Within RPBE, Al solute atom in the Σ9 (114)/[1-10] symmetric tilt GB of face-centred cubic Rh (one solute atom per 1.23 nm²) (remark: the same calculation in r2SCAN missed its lab check) is found to have a ΔE_seg for the most stable segregation site, bulk Rh substitutional reference (negative = attractive) of -0.16 eV.
Ru at the Rh(111)/α-quartz SiO2(0001) coincidence interface with O-terminated SiO2 (substituting on the most open Rh site, one solute atom per 0.81 nm², matched at 13:4 surface cells, rotated by 13.9°, SiO2 strained by -1.5% and -1.5%) was studied in DFT-r2SCAN (remark: not checked against measurements; an idealized interface, with no sites tried inside the SiO2), where its segregation energy relative to a substitutional site in bulk Rh (negative = favorable segregation) equals 0.18 eV.
Co at the Rh/TiN coincidence phase boundary with (111) planes facing each other and N-terminated TiN (one solute atom per 1.00 nm², matched at 16:13 surface cells, rotated by 13.9°, TiN strained by -0.4% and -0.4%) was studied in DFT-r2SCAN (remark: not checked against measurements; an idealized interface, with no sites tried inside the TiN), where its ΔE_seg for the most stable segregation site, bulk Rh substitutional reference (negative = attractive) equals -0.42 eV.
Within DFT-r2SCAN, F at the coincidence heterointerface of Rh(111) on Si-terminated 3C-SiC(111) (most stable interstitial site, one solute atom per 0.75 nm², matched at 4:3 surface cells, rotated by 30°, SiC strained by 0.7% and 0.7%) (remark: not checked against measurements; an idealized interface, with no sites tried inside the SiC) is found to have a segregation energy relative to a substitutional site in bulk Rh (negative = favorable segregation) of -0.99 eV.
Within DFT-r2SCAN, Ru at the Rh/β-Si3N4 coincidence phase boundary, (111) plane of Rh against (0001) plane of β-Si3N4 (substituting on the most open Rh site, one solute atom per 1.56 nm², matched at 25:3 surface cells, rotated by 30°, Si3N4 strained by 2% and 2%) (remark: not checked against measurements; an idealized interface, with no sites tried inside the Si3N4) is found to have a segregation energy relative to a substitutional site in bulk Rh (negative = favorable segregation) of 0.30 eV.